Computed values

| crystal | system | functional | remark | Bader partial charge of the reacting germanium atom at the transition state [e] | Bader partial charge of the reacting hydrogen atom at the transition state [e] |
|---|---|---|---|---|---|
| otherwise H-covered 4H-SiC(000-1) | reaction GeH4(g) → GeH3* + H* (dissociative adsorption) at two neighbouring top atoms (bare C and bare C), 0.98 nm² cell | r2SCAN+rVV10 | its electronic state is in doubt; the saddle covers only part of the step | 1.20 | -0.19 |
| clean InN(0001)-2×2 with In adatoms | reaction GeH4(g) → GeH3* + H* (dissociative adsorption; GeH3 goes to the In rest atom and H to the In adatom) at an adatom and the nearest rest atom (bare In and bare In), 1.30 nm² cell | r2SCAN+rVV10 | - | 0.93 | -0.28 |